| Compound | Symmetry | Theory | Hole mass (harmonic mean over directions) [m_e] | Largest spin moment on one atom [μB] |
|---|---|---|---|---|
| Pb3HfMn2O9 | #164 | rSCAN | 0.584 | 2.711 |